First-principles data

## low-density amorphous structure of InGaZnO4 at 4.75 grams per cubic centimetre, In atom (neighbours O at 2.05, 2.12 and 2.15 Å; nearest metal Zn at 3.04 Å; 3.51 Å from the defect) with the most spin in its sphere at an O vacancy holding one H (charge 0; as H on metal; the missing O was bonded to 1 Ga and 2 Zn; nearest metals Ga at 1.7 Å, Zn at 2.8 Å, Zn at 2.8 Å, In at 3.0 Å and In at 3.6 Å)
r²SCAN results
remark: not checked against measurements; a learned potential made the glass; this method's Ga and In couplings were 30 to 70% too small in two measured radicals; the isotropic part lacks core polarization; this form is never the stable one in HSE06
isotropic part of the ¹¹⁵In hyperfine tensor: 6874 MHz
¹¹⁵In hyperfine interaction along the principal axis of weakest coupling: 6763 MHz
principal hyperfine parameter A_ii of ¹¹⁵In (second largest in magnitude): 6766 MHz
¹¹⁵In hyperfine coupling tensor principal component (largest in magnitude): 7092 MHz